{"formula": "rutile vanadium dioxide", "case": "ruthenium dopant on a vanadium site, 25% Ru doping", "xc": "r²SCAN", "remark": "doubtful", "density of states within about 0.4 eV of the Fermi level [states/eV per atom]": 0.440, "spin polarisation near the Fermi level [%]": 92.22, "net spin moment of the cell [μB]": 1, "largest spin moment on one atom [μB]": 0.972}
{"formula": "Mo3WS4Te4", "sg": "Cm", "case": "arsenic dopant on a tellurium site (site 4 of 4), substitution level 1/16", "xc": "BEEF-vdW", "computed widest gap near the Fermi level [eV]": 0.305, "computed gap between filled and empty levels [eV]": 0.000}
{"formula": "rhombohedral arsenic tritelluride", "case": "phosphorus dopant on a tellurium site (6-fold site), substitution level 1/21", "xc": "HSE06+D3(BJ)", "computed widest gap near the Fermi level [eV]": 0.325, "computed gap between filled and empty levels [eV]": 0.000, "expt.": "undoped As2Te3 (C2/m): band gap = 1.0 eV (298 K)"}
{"formula": "Ni2Pt3Co3(100)", "sg": "Immm", "case": "d_slab = 7.3 Å", "xc": "PBEsol", "surface energy [J/m2]": 2.56}
{"formula": "AlCoU(10-10)", "sg": "P-62m", "case": "d_slab = 16.7 Å", "xc": "PBEsol", "spin polarisation near the Fermi level [%]": 49.93}
{"formula": "ordered NbW0.5Mo0.5", "sg": "P4/mmm", "case": "neutral niobium-on-tungsten antisite, 32-atom supercell, referenced to the pure elements", "xc": "r2SCAN+SOC", "formation energy [eV]": 0.02}
{"formula": "Ga3As2Sb", "sg": "P2_1", "xc": "PBEsol", "lattice constant a [Å]": 4.094, "lattice constant b [Å]": 6.759, "lattice constant c [Å]": 10.84}
{"formula": "AlGa5As6", "sg": "P31m", "case": "neutral vacancy on the gallium sublattice (site 1 of 2), 36-atom supercell, referenced to the pure elements", "xc": "PET-MAD-S 1.6 (machine-learned potential)", "formation energy [eV]": 3.67}
{"formula": "Pb6S2SeTe3", "sg": "C2", "case": "neutral selenium-on-sulfur antisite (site 1 of 2), 36-atom supercell, referenced to the pure elements", "xc": "MACE-MPA-0 (machine-learned potential)", "formation energy [eV]": -0.16}
{"formula": "KH3Cu2P2O8F2", "sg": "C2/m", "case": "neutral vacancy on the oxygen sublattice (site 2 of 3), calculated in a cell of 36 atoms", "xc": "HSE06", "remark": "doubtful", "computed widest gap near the Fermi level [eV]": 2.592}
{"formula": "NiGeO3(0001)", "sg": "R-3", "case": "d_slab = 18.2 Å", "xc": "HSE06", "net magnetic moment [μB/atom]": 0.40}
{"formula": "In3PSb2", "sg": "P-3m1", "xc": "r2SCAN+SOC", "density of states within about 0.4 eV of the Fermi level [states/eV per atom]": 0.453}
{"formula": "L12 AlPt3", "xc": "PBEsol+SOC", "density of states within about 0.4 eV of the Fermi level [states/eV per atom]": 0.614}
{"formula": "Mn3Hf2Ge(10-10)", "sg": "P6_3/mmc", "case": "d_slab = 12.8 Å", "xc": "PBEsol", "mean distance to the nearest neighbour [Å]": 2.483, "distance between the film's outermost nuclei [Å]": 11.62, "shortest distance between two atoms [Å]": 2.038}
{"formula": "IrZr6Te2", "sg": "P31m", "case": "neutral iridium-on-tellurium antisite, calculated in a cell of 27 atoms", "xc": "r²SCAN", "density of states within about 0.4 eV of the Fermi level [states/eV per atom]": 0.762}
{"formula": "SnHf2GeO8", "sg": "Pmmm", "case": "neutral vacancy on the hafnium sublattice (site 2 of 3), 24-atom supercell, referenced to the pure elements", "xc": "r²SCAN", "formation energy [eV]": 18.14}